Calculated properties

r²SCAN molecular dynamics run on α-cristobalite SiO2(101) with 4.9 single silanols per nm², after adding 4.9 HCl per nm², one impact of a neutral 25 eV Ar atom, incident along the normal, aimed at a point 0.1 Å from the highest Si atom, on a line that passes 1.42 Å from Cl 2.3 Å above the top and 0.07 Å from H 0.8 Å above the top, slab at 0 K, depths below the host's highest atom, negative above it (remark: the total energy wasn't well conserved; one trajectory, not a mean) finished: slab kinetic energy at 484.3 fs = 2.86 eV